{"formula": "V4GaC2P", "sg": "#187", "xc": "r²SCAN", "mean atoms-in-molecules (AIM) basin volume for V [Å^3]": 8.8, "mean atoms-in-molecules (AIM) basin volume for Ga [Å^3]": 18.4, "mean atoms-in-molecules (AIM) basin volume for C [Å^3]": 10.8, "mean atoms-in-molecules (AIM) basin volume for P [Å^3]": 15.9}
{"formula": "LaPdPtIn", "sg": "#186", "xc": "r²SCAN", "average volume per atom [Å3/atom]": 22.1}
{"formula": "Li6Np2O7", "sg": "#2", "xc": "r2SCAN+U", "energy above the convex hull [meV per atom]": 34, "density ρ [g/cc]": 5.63}
{"formula": "CoGe", "sg": "C2/m", "xc": "r²SCAN", "unsigned quadrupole coupling constant (QCC) of Ge [MHz]": 34.7, "highest ν_NQR(Ge) [MHz]": 5.79}
{"formula": "HfRhCu4", "sg": "#216", "xc": "r²SCAN", "imaginary part of the interband dielectric function at 0.5 eV": 69, "imaginary part of the interband dielectric function at 0.75 eV": 51, "imaginary part of the interband dielectric function at 1 eV": 37, "imaginary part of the interband dielectric function at 1.25 eV": 35, "imaginary part of the interband dielectric function at 1.5 eV": 22, "imaginary part of the interband dielectric function at 2 eV": 21}
{"formula": "La3YSe4", "sg": "#65", "xc": "r2SCAN+rVV10", "modulus of elasticity in shear [GPa]": 34.3, "E-modulus [GPa]": 89.8, "ν": 0.31, "density ρ [g/cc]": 6.32, "bulk modulus B [GPa]": 78.2, "elastic anisotropy (universal index)": 4.1}
{"formula": "Ni4AuIn", "sg": "#216", "xc": "r²SCAN", "average volume per atom [Å3/atom]": 13.1}
{"formula": "WRh2Pt", "sg": "I4/mmm", "xc": "r²SCAN", "unscreened free-carrier plasma energy ħω_p [eV]": 5.09, "lowest of the three principal unscreened plasma energies [eV]": 4.82, "percentage of solar radiation absorbed by an opaque slab [%]": 35, "daylight transmittance of a 10 nm film [%]": 9, "width of the hyperbolic region [eV]": 0.00, "average imaginary part of the interband relative permittivity (800–2500 nm)": 49}
{"formula": "TaW2Se4S2", "sg": "#160", "xc": "r2SCAN+rVV10", "normalized volume derivative of the magnetic moment, (V/M)(dM/dV)": 0.86, "bulk modulus B [GPa]": 40.9}
{"formula": "ZrSe2", "sg": "P21/m", "xc": "r²SCAN", "m_e* [mₑ]": 0.43}
{"formula": "NiMn15O32", "sg": "#166", "xc": "r2SCAN+U", "net spin moment [Bohr magnetons per atom]": 0.94}
{"formula": "Ba2TiS4", "sg": "#11", "xc": "r2SCAN+rVV10", "mean atoms-in-molecules (AIM) basin volume for Ba [Å^3]": 26.9, "mean atoms-in-molecules (AIM) basin volume for Ti [Å^3]": 9.9, "mean atoms-in-molecules (AIM) basin volume for S [Å^3]": 32.7}